{"formula": "Si2GeO6", "sg": "C2", "case": "(010) in-plane biaxial strain of +1.6%", "xc": "DFT (PBE)", "lattice constant a [angstrom]": 8.947, "unit cell dimension b [angstrom]": 4.978, "c [angstrom]": 5.662, "theoretical density [g/cm3]": 2.961, "mean nearest-neighbour distance [angstrom]": 1.646, "minimum first-shell distance around O [angstrom]": 1.628}
{"formula": "InTe", "sg": "I4/mcm", "case": "+1% biaxial strain in the (001) plane", "xc": "DFT (PBEsol)", "lattice constant a [angstrom]": 8.416, "c [angstrom]": 7.013, "theoretical density [g/cm3]": 6.484, "mean nearest-neighbour distance [angstrom]": 2.998, "minimum first-shell distance around Te [angstrom]": 2.828, "maximum distance from Te to its first-shell neighbors [angstrom]": 2.828, "lab value": "unstrained InTe (I4/mcm): density = 6.29 g/cm³ (298 K); unstrained InTe (TlSe type, tetragonal, I4/mcm): a = 8.437, c = 7.139 Å"}